r2SCAN meta-GGA run on Sn₄In₂NiY₂ (Cmmm, #65) finished: g(EF) = 0.42 per eV per atom
r2SCAN meta-GGA run on Co₅Mg₂B₄ (Fmmm, #69) finished: g(EF) = 0.23 per eV per atom
r2SCAN meta-GGA run on ZnPdSr (P6₃/mmc, #194) finished: g(EF) = 0.40 per eV per atom
r2SCAN meta-GGA run on Au₂MgY₂ (P4/mbm, #127) finished: g(EF) = 0.95 per eV per atom
r2SCAN+U+rVV10 run on FrFe2Cl8 (C2/m) finished: g(EF) = 0.15 per eV per atom
r2SCAN meta-GGA run on Pt₆Rh₂Ni (C2/m, #12) finished: g(EF) = 1.08 per eV per atom
r2SCAN meta-GGA run on Ba2Ca3Si4 (C2/m) finished: g(EF) = 0.31 per eV per atom
r2SCAN+rVV10 run on Ta₄CrSe₄ (Pbam, #55) finished: g(EF) = 0.17 per eV per atom
r2SCAN meta-GGA run on Nb₂Ti₂C₃ (C2/m, #12) finished: g(EF) = 0.32 per eV per atom
r2SCAN+rVV10 run on AuAs3Te4 (I4/mmm) finished: g(EF) = 0.43 per eV per atom
r2SCAN meta-GGA run on Au4In2Ge (P-1) finished: g(EF) = 0.34 per eV per atom
r2SCAN meta-GGA run on Zn₂Au₆Cr (P1̄, #2) finished: g(EF) = 0.29 per eV per atom